Calculations on an ordered alloy with Cd on 1 of 8 Al sites in aluminum nitride (space group P6$_3$mc) (B4 parent lattice, cell formula Al$_7$CdN$_8$, cell symmetry P3m1, total charge 0, tensile axis [0001], uniaxial stress conditions) with DFT-PBEsol yield a σ$_{true}$ at 13.8% tensile strain of 33.4 GPa and a σ$_{true}$ at 14.4% tensile strain of 33.5 GPa. With DFT (r2SCAN), we obtain for cubic indium(III) phosphide (space group F$\bar{4}$3m) (uniaxial tension along [111] superimposed on a constant hydrostatic pressure of 4 GPa, other stress components relaxed, stress and strain relative to the hydrostatic state) (remark: past the first instability in r2SCAN) a σ$_{true}$ at 17.5% tensile strain of 17.1 GPa, a σ$_{true}$ at 20% tensile strain of 17.6 GPa and a σ$_{true}$ at 22.5% tensile strain of 17.2 GPa. With DFT-PBEsol, we obtain for cubic molybdenum (space group Im$\bar{3}$m) (uniaxial strain ⊥ (111), zero transverse strain) a σ$_{true}$ at 1.2% tensile strain of 4.84 GPa, a σ$_{true}$ at 3% tensile strain of 11.2 GPa, a σ$_{true}$ at 6% tensile strain of 20.0 GPa, a σ$_{true}$ at 9% tensile strain of 27.0 GPa and a σ$_{true}$ at 12% tensile strain of 32.4 GPa. Calculations on cubic calcium fluoride (space group Fm$\bar{3}$m) (fluorite structure, uniaxial tension along [100], all other stress components relaxed) with DFT-PBEsol (remark: past the first instability in r2SCAN) yield a σ$_{true}$ at 57.5% tensile strain of 39.5 GPa and a σ$_{true}$ at 60% tensile strain of 39.1 GPa. Calculations on cubic tungsten (space group Im$\bar{3}$m) (relaxed [100] tensile loading at a fixed hydrostatic pressure of −2 GPa, stress and strain measured from equilibrium at that pressure) with DFT-PBEsol yield a σ$_{true}$ at 15% tensile strain of 29.4 GPa, a σ$_{true}$ at 16.2% tensile strain of 29.0 GPa and a σ$_{true}$ at 17.5% tensile strain of 27.8 GPa. With DFT (r2SCAN), we obtain for an ordered alloy with Sn on 1 of 2 Ge sites in germanium (space group Fd$\bar{3}$m) (GeSn (F$\bar{4}$3m), uncharged cell, stretched in the [111] direction with all other strains free to relax) a σ$_{true}$ at 1% tensile strain of 1.07 GPa, a σ$_{true}$ at 2.5% tensile strain of 2.53 GPa, a σ$_{true}$ at 5% tensile strain of 4.78 GPa, a σ$_{true}$ at 7.5% tensile strain of 6.74 GPa, a σ$_{true}$ at 10% tensile strain of 8.46 GPa and a σ$_{true}$ at 12.5% tensile strain of 9.77 GPa. With RPBE, we obtain for cubic indium(III) arsenide (space group F$\bar{4}$3m) (under [100] uniaxial tensile stress) a σ$_{true}$ at 1% tensile strain of 0.44 GPa, a σ$_{true}$ at 2.5% tensile strain of 1.14 GPa, a σ$_{true}$ at 5% tensile strain of 2.36 GPa, a σ$_{true}$ at 7.5% tensile strain of 3.64 GPa, a σ$_{true}$ at 10% tensile strain of 4.90 GPa and a σ$_{true}$ at 12.5% tensile strain of 6.16 GPa. With DFT (r2SCAN), we obtain for cubic cobalt disilicide (space group Fm$\bar{3}$m) (fluorite phase, relaxed tensile test along [100], constant confining pressure of 8 GPa, σ and ε referenced to the hydrostatically compressed crystal) (remark: run without spin, though a magnetic state lies lower at the highest stress) a σ$_{true}$ at 1% tensile strain of 1.56 GPa, a σ$_{true}$ at 2.5% tensile strain of 3.65 GPa, a σ$_{true}$ at 5% tensile strain of 6.90 GPa, a σ$_{true}$ at 7.5% tensile strain of 9.84 GPa, a σ$_{true}$ at 10% tensile strain of 12.5 GPa and a σ$_{true}$ at 12.5% tensile strain of 14.8 GPa.